When Hf₂ZrRuN₄ (Pmmm, No. 47) (+1.6% (001) biaxial strain, out-of-plane dimension fixed) is calculated with PBE, the computed electronic band gap is 0.00 eV.

We ran r2SCAN on ordered PdGe₀.₄Si₀.₆ (C2/m, No. 12) and found that its computed electronic band gap is 0.00 eV.

We ran PBE on hcp Al (P63/mmc) (+4.5% shear strain between [1-100] and [11-20]) and found that its computed electronic band gap is 0.00 eV. Experimentally, unstrained Al (Fm-3m) has a band gap of 0 eV (a metal, no gap).

When GaTaC₂ (P6₃mc, No. 186) (in the unit cell of GaVC₂) is calculated with r2SCAN, the computed electronic band gap is 0.48 eV.

We ran HSE06 on a sheet of ZrTiS6 (+1.5% biaxial strain in its plane) and found that its computed electronic band gap is 1.58 eV.

We ran LDA on CaCoNiAs₂ (I4̄m2, No. 119) (under biaxial strain of -1% in the (110) plane) and found that its computed electronic band gap is 0.00 eV.

We ran SCAN on In3ScO6 (R3) (+3% shear strain between [1-100] and [11-20]) and found that its computed electronic band gap is 2.47 eV.

We ran r2SCAN on a two-dimensional crystal of VOCl (isotropic in-plane strain of -1%) and found that its computed electronic band gap is 0.18 eV.